{"formula": "Ti2TaW6", "sg": "C2/m, No. 12", "xc": "GGA-PBEsol", "lowest optical phonon frequency at Γ (imaginary shown as negative) [cm^-1]": 123.2}
{"formula": "Ta5WCo4", "sg": "P4/mmm, No. 123", "xc": "HSE", "remark": "doubtful: a missing or small moment may come from starting with too little spin, or none", "E_f [eV atom⁻¹]": 0.23}